Computed values

Compound	Space group	System	Theory	Result
NbNi4Pd2Zn	P-4m2	-	r²SCAN	mass density 9.908 g/cc; average nearest-neighbor distance 2.598 angstrom; a-axis lattice constant 3.713 angstrom; lattice constant c 7.367 angstrom; mean Nb-site bond distance (CN = 12) 2.629 angstrom
AgAu4PdSn2	#6	ordering with Pm symmetry, 56% of pairs unlike	r²SCAN	mass density 13.81 g/cc; average nearest-neighbor distance 2.827 angstrom; a-axis lattice constant 6.719 angstrom; unit-cell edge length b 6.604 angstrom; lattice constant c 10.52 angstrom; conventional unit cell angle β 106.8 degrees